DFT results

* PSG with a 1:8 P:Si atomic ratio (modeled as Si32P4O74), reaction P=O + H2 → P(H)-OH of one molecule with one P=O bond, at one 1.45 Å bond picked as typical, with the attacked P bonded to O at 1.45, O at 1.55, O at 1.58 and O at 1.58 Å, and the double bond's O to 1 P, before the molecule comes: r2SCAN+rVV10 (remark: the glass is a bond-switching model) Bader charge on the attacked P atom 3.76 e, Bader charge on the O atom of the double bond -1.46 e
* borophosphosilicate glass with a 3:2:14 molar ratio of boron to phosphorus to silicon (model composition Si28B6P4O75), reaction P-O + H2S → P-SH + H-O of one molecule with one P-O bond, pre-reactive complex at a 1.57 Å bond chosen as representative, in a 123° P–O–Si bridge, with 4 O on the attacked P and 1 P + 1 Si on the leaving O: r2SCAN+rVV10 (remark: the glass is a bond-switching model) Bader charge on the attacked P atom 3.77 e, Bader charge of the leaving oxygen -1.60 e, Bader charge q of the S from the incoming molecule 0.07 e, Bader charge q(H) of the transferred atom -0.05 e